Formula	Symmetry	Functional	Result
FeV3O8	C2	r²SCAN+U	magnetization 0.13 T
NaW7O17(PO4)2	P1	r²SCAN+U	magnetization 0.005 T; spin polarization ratio at the Fermi level 30 %
RuCuTeO6	C2/c	r2SCAN meta-GGA	magnetization 0.35 T; spin polarization ratio at the Fermi level -100 %
ZrFe4Ge2	Pnnm	r2SCAN meta-GGA	magnetization 1.15 T; spin polarization ratio at the Fermi level 4 %